{"compound": "Na4Zn", "space_group": "I4/mmm", "method": "r2SCAN meta-GGA", "isotropic shear modulus μ (Hill approximation) [GPa]": 3.54, "VRH-averaged elastic modulus E [GPa]": 9.52, "elastic stiffness coefficient c11 [GPa]": 12.45, "elastic stiffness coefficient c12 [GPa]": 8.96, "elastic stiffness coefficient c13 [GPa]": 9.41, "elastic stiffness coefficient c33 [GPa]": 11.52}
{"compound": "Cd2Zn4SeS5", "space_group": "P1", "method": "HSE06 hybrid DFT", "calculated bandgap [eV]": 2.58}
{"compound": "hexagonal KS", "space_group": "P63/mmc", "method": "DFT (PBEsol)", "mean atomic volume [A^3/atom]": 29.2}
{"compound": "Y2Na2S2TeSe", "space_group": "Amm2", "method": "r²SCAN-L", "enthalpy of formation [eV per atom]": -1.80}
{"compound": "ScBrI2", "space_group": "C2/m", "method": "BEEF-vdW", "mean atomic volume [A^3/atom]": 38.8}
{"compound": "TiCuZnGe", "space_group": "Pmmm", "method": "optB88-vdW", "mean atomic volume [A^3/atom]": 14.5}
{"compound": "SrMg2BiSb", "space_group": "Cmcm", "method": "r2SCAN meta-GGA", "remark": "doubtful", "CBM effective mass [m0]": 0.32}
{"compound": "monoclinic YP5", "space_group": "P21/m", "system": "+0.8% [010] uniaxial strain", "method": "MACE-MPA-0 (machine-learned potential)", "total energy per atom referenced to zero strain [meV per atom]": 0.426, "uniaxial stress (+ tensile, − compressive) [GPa]": 0.818}
{"compound": "tetragonal YPt3B", "space_group": "P4mm", "method": "r2SCAN meta-GGA", "room-temperature resistivity [micro-ohm cm]": 9.4}
{"compound": "monoclinic MoZn", "space_group": "P21/m", "method": "optB88-vdW", "remark": "doubtful: it includes the strain energy of another functional's geometry", "enthalpy of formation [eV per atom]": 0.09}
{"compound": "KSnSeS2", "space_group": "P1", "method": "r²SCAN+D3(BJ)", "mean atomic volume [A^3/atom]": 28.1}
{"compound": "cubic CaYIr4", "space_group": "F-43m", "method": "r2SCAN meta-GGA", "cell length a [angstrom]": 7.532, "density ρ [g/cm^3]": 13.96, "average distance from each atom to its closest neighbor [angstrom]": 2.815}